First-principles data

SOGGA predicts that CaPtSi$_{2}$ (space group P6$_{3}$/mmc) (remark: doubtful: the average over energy may be far from the value at the Fermi level itself, and can even change the other way) has a D(E) averaged from about 0.2 eV below to about 0.2 eV above E$_{F}$ of 0.331 states/eV per atom.
OFR2 gives HfTi5Mo2Ga4 (space group C2/m) (+1.6% biaxial strain in the (001) plane) a D(E) averaged from about 0.4 eV below to about 0.4 eV above E$_{F}$ of 0.598 states/eV per atom.
r2SCAN meta-GGA gives V4ZnInN2 (space group P-6m2) a D$_{calc}$ of 6.980 g/cm3, a mean distance to the closest neighbouring atom of 2.195 Å, a unit-cell parameter a of 2.934 Å, a c-axis length of 13.15 Å and an average of the 3 shortest interatomic distances from the V site of 1.992 Å.
HSE12s gives ZrIr$_{2}$Zn (space group P4/mmm) (+1.5% (110) biaxial strain, out-of-plane dimension fixed) (remark: without LO-TO splitting) an ω$_{max}$(Γ) of 212 cm⁻¹.
PET-OMat-S (machine-learned potential) gives BaCu$_{3}$O$_{4}$ (space group Cmmm) (+1% equibiaxial strain in (010)) an energy difference ΔE with respect to the unstrained lattice of 1.281 meV/atom and a mean in-plane stress σ$_{∥}$ (positive = tensile) of 1.342 GPa.
LC-ωPBE gives NaSe (space group C2/m) a theoretical VBM–CBM gap of 6.82 eV.
GGA-PBEsol gives Sc$_{2}$PC (space group R$\bar{3}$m) (at the lattice parameters of Sc$_{2}$PO) a (ρλ)_ab of 9.303 10⁻¹⁶ Ω m² and a c-axis resistivity scaling figure of merit (ρ$_{0λ}$) of 11.83 10⁻¹⁶ Ω m².
GGA-PBEsol gives VBiO$_{5}$ (space group C2/c) (at the lattice parameters of VSbO$_{5}$) a lowest q = 0 optical phonon frequency ν$_{opt}$ (minus sign if imaginary) of 21.74 cm⁻¹.